Computed values

- W6Ru7 in R-3m, No. 166: PBEsol (remark: without LO-TO splitting) top zone-centre optical mode 329 cm⁻¹